Calculated properties

[r2SCAN+rVV10] LiGaTe2 (P-4m2): crystallographic density D_x = 4.73 g/cm³, cohesive energy of the solid = 3.11 eV atom⁻¹
[r2SCAN meta-GGA] cubic Li₁₂MgZn₁₂In₄Ge₁₆ (I4̄3m, #217): crystallographic density D_x = 4.91 g/cm³, E_compound − E_competing phases = 116 meV atom⁻¹, cohesive energy of the solid = 2.57 eV atom⁻¹, DOS at the Fermi level = 0.40 per eV per atom
[r2SCAN+U] triclinic AgMnF₆ (P1̄, #2): crystallographic density D_x = 4.53 g/cm³, E_compound − E_competing phases = -54 meV atom⁻¹
[GGA-PBEsol] tetragonal ScFeCo₄Al₂ (I4₁/amd, #141): crystallographic density D_x = 6.78 g/cm³, E_compound − E_competing phases = 41 meV atom⁻¹, DOS at the Fermi level = 0.34 per eV per atom